| formula | space group | system | theory | remark | result |
|---|---|---|---|---|---|
| tantalum | Im-3m | sheared along [001] on (110), cell otherwise free to relax | r²SCAN | - | energy increase ΔE relative to the unsheared crystal at 1.4% shear strain 0.8 meV/atom; energy increase ΔE relative to the unsheared crystal at 3.5% shear strain 5.0 meV/atom; energy increase ΔE relative to the unsheared crystal at 7% shear strain 19.8 meV/atom; energy increase ΔE relative to the unsheared crystal at 10.5% shear strain 40.9 meV/atom; energy increase ΔE relative to the unsheared crystal at 14% shear strain 69.5 meV/atom |
| amorphous Al2O3 with 7.2 OH per nm² | - | reaction O-H* + SiH4 → O-SiH3* + H2, 1.11 nm² cell | ωB97M-V//r2SCAN+rVV10 | not checked against measurements; one patch of a glass that a learned potential made; other bonds change too; the slab has a lower form | ΔE_rxn (separated reactants → adsorbed products) -0.77 eV; net reaction energy with reactants and products at infinite separation -0.62 eV; reaction energy for desorption of the gaseous product 0.16 eV |
| amorphous In-Ga-Zn oxide (In:Ga:Zn = 1:3:2) | - | H atom (of a hydroxyl; nearest O at 0.994 and 1.71 Å; its O has Ga at 1.84 Å (which has 4 O), Zn at 2.15 Å (4 O), In at 2.64 Å (5 O)) at interstitial H (charge -1; as a hydroxyl; nearest metals Ga at 2.3 Å, Zn at 2.6 Å, Ga at 2.7 Å, Zn at 2.9 Å and Zn at 3.3 Å) | LAK on r2SCAN geometries | such values missed their lab check, which had only other elements; a learned potential made the glass; metals trap two of the electrons, and in HSE06 such forms are almost never as stable as charge +1 | nuclear quadrupole coupling constant C_Q of ²H 0.210 MHz; η (EFG) 0.15 |
| 4H-silicon carbide | P6_3mc | P incorporated on the Si sublattice paired with C on the Si site (PSi–CSi), 4H polytype, charge +1, C1 symmetry, local vibrational mode: the 7th highest of 7, in a phonon gap | r²SCAN | its lab check passed, but had no case like this | harmonic vibrational frequency 645 cm^-1; ω_harm (¹²C → ¹³C at the defect's C) 644 cm^-1 |
| amorphous phase of In-Ga-Zn-O with 3:1:2 cation stoichiometry | - | In atom (neighbours O at 2.07, 2.13, 2.17, 2.17, 2.46 and 2.61 Å; nearest metal In at 3.27 Å; 4.53 Å from the defect) at interstitial H (charge 0; as H on metal; nearest metals Zn at 1.7 Å, Zn at 1.8 Å, Zn at 3.0 Å, In at 3.6 Å and In at 3.7 Å) | HSE06 on r2SCAN geometries | a learned potential made the glass; the structure isn't a minimum in HSE06; this method's Ga and In couplings were 30 to 70% too small in two measured radicals; the isotropic part lacks core polarization; this form is never the stable one in HSE06 | Fermi contact term for ¹¹⁵In -52.4 MHz; ¹¹⁵In A-tensor principal value (smallest by absolute value) -50.4 MHz; A_mid(¹¹⁵In) (hyperfine principal value of intermediate magnitude) -53.0 MHz; ¹¹⁵In hyperfine coupling tensor principal component (largest in magnitude) -53.7 MHz |
| SiO2 glass | - | one CO molecule | rev-vdW-DF2 on r2SCAN+rVV10 geometries | not checked against measurements; a learned potential made the glass | 5-cell median of the bottleneck energy on the easiest permeation path through the glass, relative to the permeant in vacuum 0.83 eV; energy barrier for diffusion along the easiest path through the glass (highest point minus lowest-energy site, median of 5 supercells) 1.08 eV |
| amorphous phase of In-Ga-Zn-O with 2:2:1 cation stoichiometry | - | Ga atom (bonded to 5 O at 1.82 to 2.23 Å), defect-free, melt-quenched sample 7 | r²SCAN | such values missed their lab check; a learned potential made the glass | ⁷¹Ga quadrupole coupling constant (C_Q) -28.0 MHz; η (EFG) 0.23 |
| gas-phase dissociative electron attachment e⁻ + i-C3F7 → CF3CF + CF3⁻ | - | parent molecule: heptafluoroisopropyl radical | B2GP-PLYP-D3(BJ)//ωB97X-D3(BJ) | not checked against measurements | Eth (thermochemical, 0 K) 2.09 eV |
| reaction Sc(MeCp)* + H* → Sc* + MeCpH* on Al/Sc-terminated Al3Sc(111) | - | MeCpH: 1-methylcyclopentadiene | rev-vdW-DF2 | this method puts whole depositions too far uphill | ΔE of reaction with adsorbates at infinite separation 2.10 eV |
| clean (110) surface of molybdenum | - | reaction [C2H5O]* + Mo(CO)6 → [C2H5O]Mo(CO)5* + CO at a full inhibitor layer of ethanol (bound by EtOH → C2H5O* + ½ H2; 5.9 per nm²), lateral cell area: 1.54 nm² | optB88-vdW//r2SCAN+rVV10 | not checked against measurements; the separated products may be too high | net reaction energy with reactants and products at infinite separation -0.39 eV |
| EtCp adsorbed on Ir(111) | - | - | r2SCAN+rVV10//rev-vdW-DF2 | the same calculation in rev-vdW-DF2 missed its lab check | formation energy referenced to gas-phase CH4 and H2 5.16 eV |
| SiMe3(NMe2) adsorbed on hydroxylated rutile SnO2(110), with 4.7 terminal OH and 4.7 bridging OH per nm² | - | coverage 0.78 per nm², intact | r2SCAN+rVV10 | not checked against measurements; depends on the slab's thickness | adsorption energy E_ads (negative = exothermic) -0.79 eV |
| copper | Fm-3m | Sb solute substituting for Cu at the edge dislocation with Burgers vector 1/2⟨110⟩, 1/2⟨110⟩(111) slip system, dislocation line along ⟨112⟩, one defect every 8.7 Å along the dislocation | r2SCAN on PBEsol geometries | this method missed its lab check | defect–dislocation binding energy, positive for attraction 0.48 eV |
| β-Si3N4(0001) with 6.0 NH2 and 6.0 NH per nm² | - | band of the antisymmetric Si-N stretch of NH bonded to two Si (one mode per cell) at the reacting site after the step N-H* + SiMe2(NMe2)2 → N-SiMe(NMe2)2* + CH4, 1.5 nm² cell | r2SCAN+rVV10 | the product may have lower forms | average bond length for the stretching mode 1.728 angstrom; Cartesian harmonic force constant k coupling the two atoms along their bond 18.3 eV/Å²; contrib. of named motion to band 64 % |
| amorphous phase of In-Ga-Zn-O with 1:2:1 cation stoichiometry | - | O atom (bonded to 3 Ga; 3.32 Å from the defect) at an O vacancy holding two H (charge 0; as two H on metals; the missing O was bonded to 3 In; nearest metals In at 2.1 Å, In at 2.1 Å, In at 2.1 Å, Ga at 3.2 Å and Zn at 3.7 Å) | LAK on r2SCAN geometries | such values missed their lab check; a learned potential made the glass | NQCC C_Q for ¹⁷O 5.85 MHz |
| the (-111) twin boundary in monoclinic HfO2 | - | - | r²SCAN | not checked against measurements | grain boundary energy 0.937 J/m²; excess volume normalized by grain boundary area -0.03 angstrom |